Calculated properties

| crystal | space group | theory | shear modulus [GPa] | Young modulus [GPa] | Poisson's ratio | calculated density [g/cm³] | hydrostatic bulk modulus [GPa] | universal elastic anisotropy (A_U) |
|---|---|---|---|---|---|---|---|---|
| Fe₃PdSb₈ | P2/m | r2SCAN | 57.2 | 140 | 0.22 | 8.07 | 77.7 | 1.6 |